## fcc gold
WC results
electronic DOS in a window of about ±0.2 eV centered on the Fermi energy: 0.298 states/eV per atom
average band velocity magnitude at EF: 13.05 10⁵ m/s

## tetragonal Cu2Ge2Y (I4/mmm)
PBEsol results
electronic DOS in a window of about ±0.2 eV centered on the Fermi energy: 0.226 states/eV per atom